First-principles data

r2SCAN+rVV10 gives the reaction NH3(g) → NH2* + H* (dissociative adsorption) at the two atoms of one dimer (bare Ge and bare Ge) on adsorbate-free Si(001)-(2×1) (2.36 nm² cell) a zero-point energy correction to the transition-state energy relative to the separated reactants of -0.07 eV and a ZPE correction to the reaction energy, separated reactants → product of -0.04 eV. r2SCAN+rVV10//rev-vdW-DF2 predicts that the reaction CpH* → (Cp)* + H* on Al-terminated γ-TiAl(110) (remark: the same calculation in rev-vdW-DF2 missed its lab check; the slab's lower magnetic state isn't used) has an activation energy (E_a) relative to the adsorbed reactant state of 0.68 eV and an energy of the activated complex relative to the reactant in the gas phase of 0.01 eV. PBE0-D3(BJ)//ωB97X-D3(BJ) predicts that the gas-phase dissociative ionization e⁻ + TiCl3(OPh) → TiCl3 + OPh⁺ + 2 e⁻ (remark: not checked against measurements) has a thermochemical reaction threshold ΔE(0 K) of 11.88 eV. transition-state theory on HSE06-D3(BJ)//r2SCAN+rVV10 gives tetrakis(dimethylamido)hafnium adsorbed on a full inhibitor layer of (dimethylamino)trimethylsilane (bound by SiMe3(NMe2) + H* → SiC3H9* + C2H7N; 3.9 per nm²) on amorphous Ta₂O₅ with 4.7 OH per 100 Å² of surface (1.27 nm² cell) (remark: not checked against measurements; one patch of a glass that a learned potential made; the slab has a lower form; with estimated vibrations) a log10 of the rate constant for non-dissociative desorption in s⁻¹ at 150 °C of 11.3 and a log10 of the rate constant for non-dissociative desorption in s⁻¹ at 250 °C of 12.8. r2SCAN-D4//ωB97X-D3(BJ) predicts that the gas-phase dissociation Ta(NtBu)(NH2)3 → Ta(NtBu)(NH2)2 + NH2 (remark: not checked against measurements) has a bond dissociation energy D_0 of 4.27 eV. DFT-r2SCAN predicts that an O atom (bonded to 3 In and 1 Zn; 3.77 Å from the defect) at an O vacancy holding one H (charge -1; as H on metal; the missing O was bonded to 4 In; nearest metals In at 1.9 Å, In at 2.1 Å, In at 2.3 Å, In at 2.6 Å and Zn at 3.1 Å) in amorphous oxide of In and Zn in the atomic ratio 1:1 (remark: not checked against measurements; a learned potential made the glass; it may ionize in a larger cell; metals trap two of the electrons, and in HSE06 such forms are almost never as stable as charge +1; without the cell's charged background, about 0.2 eV higher per unit of positive charge; with the core hole its sign may differ) has an O 1s XPS binding energy shift (initial-state approximation) referenced to the mean of all O sites in the defect-free film of -0.02 eV and a defect-induced initial-state shift in the O 1s binding energy of the same atom of -0.08 eV. harmonic transition-state theory on optB88-vdW//rev-vdW-DF2 predicts that CCH₂CH₂CH(O)CHC(ads) → CCH₂CHCH(O)CHC(ads) + H(ads) on the Ru(0001) surface (remark: the same calculation in rev-vdW-DF2 missed its lab check on barriers) has a 200 °C forward rate constant, log10(k/s⁻¹) of 2.7, a 300 °C forward rate constant, log10(k/s⁻¹) of 4.6, a 400 °C forward rate constant, log10(k/s⁻¹) of 6.0 and a log10 of the reverse rate coefficient in s⁻¹ per surface site at 300 °C, for unit coverages of the reacting species of 7.1. r2SCAN+rVV10 predicts that a short-circuited Ta(110)/Hf₀.₅Zr₀.₅O₂(001)/Ta(110) capacitor with a polar Pca2_1 film (8 cation planes thick, ordered alloy, bcc Ta strained to fit the film, abrupt single-domain model, polarization counted from cubic fluorite) (remark: not checked against measurements) has an electric field in the film perpendicular to the interfaces (positive in the polarisation direction) of 2.1 MV/cm. LAK on r2SCAN geometries predicts that a Zn atom (bonded to 4 O; 3.93 Å from the defect) at interstitial H (charge -1; as a hydroxyl; nearest metals Ga at 2.5 Å, Ga at 2.6 Å, Ga at 2.6 Å, Ga at 2.6 Å and In at 2.6 Å) in amorphous In-Ga-Zn oxide (In:Ga:Zn = 1:2:1) (remark: such values missed their lab check; a learned potential made the glass; metals trap two of the electrons, and in HSE06 such forms are almost never as stable as charge +1) has a ⁶⁷Zn quadrupolar coupling constant C_Q of -22.4 MHz. r2SCAN + Boltzmann transport with a constant mean free path gives ScAuGe [P6₃mc] (r2SCAN structure) (remark: this method missed its lab check; its Fermi surface is small, so slight doping could change this greatly; a component's sign depends on the scattering that is assumed; the bands' parts of the mean Hall coefficient nearly cancel, so unequal scattering could change even its sign) a low-field ordinary Hall constant at 295 K for a field applied along the a direction (positive if hole-like) of -30.9 ×10⁻¹⁰ m³/C, a R_H (ordinary, B → 0, B ∥ c, T = 295 K, negative if electron-like) of 150 ×10⁻¹⁰ m³/C and an orientationally averaged weak-field ordinary Hall coefficient at 295 K of 29.4 ×10⁻¹⁰ m³/C. HSE06-D3//r2SCAN+rVV10 gives Sn(NMe2)4 adsorbed on Si(100)-(2×1), with one OH and one H on each dimer, and every OH on the same side of the row (coverage 0.85 per nm², intact) (remark: not checked against measurements; at best metastable, as a reacted form is lower in r2SCAN+rVV10) a ΔE_ads (negative means binding) of -1.22 eV. DFT-r2SCAN gives interstitial Cl in non-crystalline In-Ga oxide of metal ratio In:Ga = 1:2 (charge -1, as a chloride ion, with Cl bonded to Ga at 2.47 Å, In at 2.50 Å) (remark: a learned potential made the glass) a wavenumber of the highest harmonic normal mode of the defect in a frozen host of 314 cm-1 and a Bader charge of that Cl of -0.65 e. r2SCAN+rVV10 gives a 3-atom W cluster on TiN(111), with a full layer of F in the places of the next N (unreacted with the surface) (remark: this method missed its lab check; rests on an intact structure that is metastable against reacting with the surface; an idealized termination) an energy of the heaped or upright form less the flat-lying form of 0.13 eV. DFT-r2SCAN gives the (Hᵢ–Si_Al) defect complex in θ-alumina [C2/m] (in its lowest form at each charge) (remark: not checked against measurements) a P_min (q = 0), lowest principal value of the elastic dipole tensor P_ij (P > 0 for expansion) of -4.3 eV, a P_2 (q = 0), elastic dipole tensor eigenvalue with P_1 ≤ P_2 ≤ P_3 (positive for expansion) of 2.9 eV and an elastic dipole tensor, max. principal value (q = 0, > 0 for expansion) of 5.6 eV. PBE0-D3(BJ)//ωB97X-D3(BJ) predicts that the gas-phase ion-pair formation e⁻ + CH2SH → H2CS⁺ + H⁻ + e⁻ (parent molecule: sulfanylmethyl radical) (remark: not checked against measurements) has a thermochemical reaction threshold ΔE(0 K) of 10.61 eV. r2SCAN+rVV10 predicts that a shorted capacitor of tetragonal (P4mm) BaTiO3 (001) between SrO-ended SrRuO3(001) electrodes (17 cation planes thick, ending in TiO2, at -2% biaxial strain, cubic perovskite SrRuO3 strained to fit the film, abrupt single-domain model) (remark: not checked against measurements) has a mid-film ε_⊥ (vs. bulk clamped to the film's in-plane lattice) of -1.2 % and a mean bulk cation–anion polar displacement along the out-of-plane direction of 0.20 angstrom. optB88-vdW//rev-vdW-DF2 predicts that the reaction TiBr4* + Si* → TiBr3* + SiBr* on Si-terminated C54-TiSi2(111) (remark: this method puts whole depositions too far uphill; the surface itself rearranges) has a reaction energy with each species adsorbed separately of -0.03 eV. PBEsol + harmonic transition-state theory on rescaled r2SCAN geometries and vibrations gives migration of the N interstitial in Pt (platinum) [Fm3̄m] (under 1 bar each of NH3 and H2, as if the solution stayed dilute and no compound formed) (remark: the same calculation in r2SCAN missed its lab check on diffusivities; run without spin, though r2SCAN would give the crystal moments) a base-10 logarithm of the permeability in atoms per meter per second at 100 °C of -39.2, a base-10 logarithm of the permeability in atoms per meter per second at 400 °C of -11.1 and a base-10 logarithm of the permeability in atoms per meter per second at 800 °C of 2.2. LAK on r2SCAN geometries predicts that a Ga atom (bonded to 4 O at 1.81 to 1.86 Å) in a-InGaZnO₄ obtained at a quenching rate of 270 K ps⁻¹ (defect-free, quenched sample 7) (remark: such values missed their lab check; a learned potential made the glass) has a ⁷¹Ga quadrupole coupling constant (C_Q) of 11.9 MHz. DFT-HSE06 gives Al-Ta co-doped m-ZrO₂ (P21/c), 12.5 cat% Al and 12.5 cat% Ta (stress-free, one quasi-random Zr24Al4Ta4O64 cell) (remark: not checked against measurements) a shortest pseudocubic lattice parameter of 5.080 angstrom, an intermediate edge length of the pseudocubic cell of 5.087 angstrom and a largest pseudocubic lattice parameter of 5.311 angstrom. DFT-r2SCAN predicts that an O atom (bonded to 1 In, 1 Ga and 2 Zn; 3.92 Å from the defect) at interstitial H (charge +1; as a hydroxyl; nearest metals Ga at 2.3 Å, Zn at 2.6 Å, Ga at 2.9 Å, In at 3.1 Å and Ga at 3.2 Å) in amorphous 2:2:1 indium-gallium-zinc oxide (remark: such values missed their lab check; a learned potential made the glass; includes a lasting rearrangement of the glass) has a C_Q(¹⁷O) of 2.03 MHz and an asymmetry η_Q of the quadrupole coupling tensor of 0.48. a collision-limit estimate on ωB97M-V//PBE0-D3(BJ) gives the gas-phase reaction YCp2(NEtMe) → YCp2 + NEtMe (remark: not checked against measurements) a log10 of an upper bound on the high-pressure rate constant in s⁻¹ at 200 °C of -18.7, a log10 of an upper bound on the high-pressure rate constant in s⁻¹ at 300 °C of -11.9 and a log10 of an upper bound on the high-pressure rate constant in s⁻¹ at 400 °C of -7.1. DFT-r2SCAN gives an In atom (bonded to 6 O; 3.30 Å from the defect) at an O vacancy holding one H (charge -1; as H on metal; the missing O was bonded to 2 In and 1 Zn; nearest metals Zn at 1.8 Å, In at 2.1 Å, In at 2.3 Å, In at 3.3 Å and In at 3.4 Å) in amorphous 2:1:3 indium-gallium-zinc oxide (remark: not checked against measurements; a learned potential made the glass; metals trap two of the electrons, and in HSE06 such forms are almost never as stable as charge +1; includes a lasting rearrangement of the glass; without the cell's charged background, about 0.2 eV higher per unit of positive charge; with the core hole its sign may differ) an In 1s XPS binding energy shift (initial-state approximation) referenced to the mean of all In sites in the defect-free film of 0.04 eV and a defect-induced initial-state shift in the In 1s binding energy of the same atom of 0.02 eV. r2SCAN with HSE06 band edges predicts that the point defect Cd_Zr in ferroelectric orthorhombic zirconia (with the pure elements as reservoirs) (remark: not checked against measurements) has a defect formation energy at mid-gap of 7.70 eV and a favoured charge state with the Fermi energy at the middle of the band gap of -2 e.